DFT results

When an N atom (bonded to 2 C and Si, and to Al of the surface) of intact adsorbed SiMe3(NMe2) on bare AlN(101̄0) surface (coverage 1.08 × 10¹⁴ cm⁻²) is calculated with PBEsol ΔSCF on r2SCAN+rVV10 geometries (remark: not checked against measurements; at best metastable, as a reacted form is lower), the binding-energy offset of the N 1s XPS peak from that of N bonded to 2 C and one Si in gas-phase N-(trimethylsilyl)dimethylamine is 0.98 eV.

We ran PBEsol ΔSCF on r2SCAN+rVV10 geometries on an N atom (bonded to 2 N, and to Hf of the surface) of intact adsorbed benzotriazole on hydroxylated monoclinic HfO2(-111), with 2.3 terminal OH and 2.3 bridging OH per nm² (coverage 0.76 per nm²) (remark: not checked against measurements) and found that its core-level N 1s binding-energy shift (relative to N bonded to 2 N in gaseous benzotriazole) is -0.13 eV.

When an N atom (in C2H6N; bonded to 2 C, and to Ti of the surface) of the adsorbed product of the step Hf(NMe2)4 → Hf(NMe2)3* + NMe2* on bare TiN(100) surface (coverage 0.86 × 10¹⁴ cm⁻²) is calculated with PBEsol ΔSCF on r2SCAN+rVV10 geometries (remark: not checked against measurements; the program warned about the relaxation's electronic state; the product may have lower forms; the hole is probably overscreened in this small cell), the BE(N 1s) + Φ(adsorbate-free surface) − BE(N 1s, N bonded to 2 C and Hf in Hf(NMe2)4 gas) is -2.16 eV.

We ran PBEsol ΔSCF on r2SCAN+rVV10 geometries on an N atom (in C8H22HfN3; bonded to 2 H and Hf; accepting an H bond from O) of the adsorbed product of the step O-Hf(NEt2)3* + NH3 → O-Hf(NH2)(NEt2)2* + HNEt2 (earlier: Hf(NEt2)4 binds at O-H and loses NEt2 as HNEt2) on α-cristobalite SiO₂(101) slab with single (Q3) silanols at a coverage of 4.9 nm⁻² (coverage 0.61 × 10¹⁴ cm⁻²) (remark: not checked against measurements; the product may have lower forms) and found that its shift in N 1s core ionisation energy relative to nitrogen attached to 3 H in NH₃ gas is -2.10 eV.